First-principles data

ZrO2:(La,Nb) in the polar Pca2₁ phase, on 6.25% and 6.25% of cation sites respectively, (001) film with ε_xx = ε_yy = +2% in the film plane, one Zr28La2Nb2O64 SQS supercell, all polar units switched together via the tetragonal phase
functional: GGA-PBEsol
remark: not checked against measurements; the tetragonal structure is no minimum here, so the path may pass by others
ferroelectric switching energy barrier: 18.2 meV per formula unit
reaction energy of polarization switching, E_final − E_initial, without dopant rearrangement: -5.6 meV per formula unit
spontaneous polarisation along c, taken as half the switched charge: 42.6 μC/cm2

α-quartz SiO2 (space group P3221), Ga on Si's site next to interstitial Na, in its lowest form at each charge
functional: HSE
remark: not checked against measurements
E(+1/0) - E_VBM: 0.48 eV
pressure coefficient of the (+1/0) transition level relative to the valence band maximum: 34 meV/GPa
shift per unit pressure of the (+1/0) trap depth measured from the conduction band edge, E_C − E_T: 71 meV/GPa

hexagonal La2O3 (space group P-3m1), Al on the La site adjacent to Zr on the La site, charge -1, C1 symmetry, atom: the defect's Al, with 4 O, 1 Zr and 1 La as neighbours
functional: r²SCAN
largest principal self-force constant with all other atoms frozen: 28.9 eV/Å²
self-force constant along the middle principal axis with the rest of the lattice frozen: 26.0 eV/Å²
on-site IFC (softest axis, other atoms fixed): 18.9 eV/Å²

o-HfO2 (space group Pca21), F on the O site adjacent to F on the O site, charge +1, spin 1/2, on the O site with 3 Hf at a mean 2.10 Å and the O site with 3 Hf at a mean 2.10 Å, about C1 symmetry, nucleus: Hf with 7 O at 2.06 to 2.23 Å, 3.33 Å from the atom with the most spin
functional: r2SCAN on HSE06 geometries
remark: this charge is never the stable one; the electron may be partly the host's own
net unpaired spin inside the atomic Voronoi polyhedron: 0.064 electrons

pristine Al(111), ordered monolayer of the thiol C4H10S (R-SH → RS* + ½ H2, R = butyl), 4.84 × 10¹⁴ molecules/cm², 1 per cell
functional: BEEF-vdW on rev-vdW-DF2 geometries
remark: this kind of calculation missed its lab check; such changes were mostly too negative; a thicker slab binds a little more weakly
work function change upon coating: -0.89 eV

amorphous oxide of In and Ga in the atomic ratio 2:1, O atom (bonded to 3 In and 1 Ga; 3.21 Å from the defect) at an O vacancy (charge 0; the missing O was bonded to 3 In; nearest metals In at 1.6 Å, In at 1.9 Å, In at 2.3 Å, In at 3.3 Å and In at 3.5 Å)
functional: r²SCAN
remark: such values missed their lab check; a learned potential made the glass
¹⁷O quadrupolar coupling constant C_Q: 2.05 MHz
quadrupolar asymmetry parameter η_Q: 0.66

nitrogen at a Σ = 17 (410)[001] symmetrical tilt boundary in an fcc copper bicrystal, 0.79 nm² per solute atom
functional: r²SCAN
remark: this method missed its lab check
ΔE_seg for the lowest-energy segregation site, bulk Cu interstitial reference (negative = attractive): -1.07 eV

orthorhombic Ni2Si (space group Pnma), Os on the Si site
functional: optB86b-vdW on r2SCAN geometries
remark: not checked against measurements
defect formation energy of dissolved Os, chemical potentials fixed by bulk Os and bulk Si: 3.40 eV